Simulation summary

| crystal | symmetry | functional | result |
|---|---|---|---|
| Ag3In | P63/mmc | r2SCAN | average Bader charge of Ag -0.14 e; average Bader charge of In 0.42 e |
| PdLaCaGe₂ | C2/m, No. 12 | r2SCAN | average Bader charge of Ca 1.38 e; average Bader charge of La 1.57 e; average Bader charge of Pd -0.96 e; average Bader charge of Ge -0.99 e |
| SnAu₂Gd₂ | P4/mbm, No. 127 | r2SCAN | average Bader charge of Gd 1.62 e; average Bader charge of Au -1.38 e; average Bader charge of Sn -0.48 e |
| SnYSe | I4/mmm, No. 139 | r²SCAN+rVV10 | average Bader charge of Y 1.84 e; average Bader charge of Sn -0.49 e; average Bader charge of Se -1.36 e |
| Ga₅Pd₃Ba₂ | Ibam, No. 72 | r2SCAN | average Bader charge of Ba 1.23 e; average Bader charge of Pd -0.81 e; average Bader charge of Ga -0.01 e |
| NpAg₂Na₂Te₄ | C2/m, No. 12 | r²SCAN+rVV10 | average Bader charge of Na 0.86 e; average Bader charge of Ag 0.05 e; average Bader charge of Np 1.68 e; average Bader charge of Te -0.88 e |
| FePt2 | P-62m | r2SCAN | average Bader charge of Fe 0.88 e; average Bader charge of Pt -0.44 e |
| TiFeRuIr | F-43m | r2SCAN | average Bader charge of Ti 1.55 e; average Bader charge of Fe 0.65 e; average Bader charge of Ru -0.72 e; average Bader charge of Ir -1.49 e |
| RuZrCaO₆ | P3̄1c, No. 163 | r2SCAN | average Bader charge of Ca 1.66 e; average Bader charge of Zr 2.65 e; average Bader charge of Ru 2.26 e; average Bader charge of O -1.10 e |
| Pd₁₂Mn₃Hf | P4/mmm, No. 123 | r2SCAN | average Bader charge of Hf 1.86 e; average Bader charge of Mn 0.96 e; average Bader charge of Pd -0.40 e |
| PtK₃HS₂O₆Cl₂ | Cmc2₁, No. 36 | r2SCAN | average Bader charge of K 0.89 e; average Bader charge of Pt 0.34 e; average Bader charge of H 0.67 e; average Bader charge of S 2.98 e; average Bader charge of Cl -0.63 e; average Bader charge of O -1.39 e |
| C₁₀H₁₀N₆ | P1̄, No. 2 | r²SCAN+rVV10 | average Bader charge of C 0.37 e; average Bader charge of H 0.11 e; average Bader charge of N -0.81 e |
| Pt₂CrV | P4/mmm, No. 123 | r2SCAN | average Bader charge of V 1.19 e; average Bader charge of Cr 0.90 e; average Bader charge of Pt -1.04 e |
| C3H6KNO5 | P21/c | r²SCAN+rVV10 | average Bader charge of K 0.89 e; average Bader charge of C 1.08 e; average Bader charge of O -1.18 e; average Bader charge of N -0.76 e; average Bader charge of H 0.42 e |
| Cu₂Na₃KP₂ | Pm, No. 6 | r2SCAN | average Bader charge of K 0.71 e; average Bader charge of Na 0.81 e; average Bader charge of Cu -0.12 e; average Bader charge of P -1.45 e |
| Cd₂CaP₂ | P3̄m1, No. 164 | r2SCAN | average Bader charge of Ca 1.47 e; average Bader charge of Cd 0.57 e; average Bader charge of P -1.30 e |